An ordered monolayer of the thiol C2H6S (R-SH → RS* + ½ H2, R = ethyl) on bare (0001)-oriented ruthenium surface (4.54 molecules per nm², 2 per cell) was studied in BEEF-vdW on rev-vdW-DF2 geometries (remark: not checked against measurements), where its reaction energy per molecule (from the uncoated surface and the gas, negative if favourable) equals -1.82 eV and its work function of the uncoated surface equals 5.23 eV.
Within r²SCAN, MnP-type MoAs (r2SCAN structure, axes b < a < c) is found to have a ballistic conductance per area (across the (111) plane) of 0.409 ×10¹⁵ S/m².
Within ωB97X-D3(BJ), the gas-phase transition state leading from Ru(CH2CHCHCH2)(CO)2 and SiH2Cl2 to the oxidative-addition product Ru(CH2CHCHCH2)(SiH2Cl)Cl(CO)2 (singlet path) is found to have a magnitude of the imaginary frequency of 107 cm-1 and a total Hirshfeld charge on the first reactant's atoms of 0.14 e.
the electron-induced dipolar dissociation of gaseous ZrCl2I into Cl⁻ and ZrClI⁺ was studied in r2SCAN-D4//ωB97X-D3(BJ) (remark: not checked against measurements), where its thermochemical threshold energy at 0 K equals 8.75 eV.